Task: estimate the WC result for Rb2GeBr4 [I4/mmm].
Answer: bulk elastic modulus 19 GPa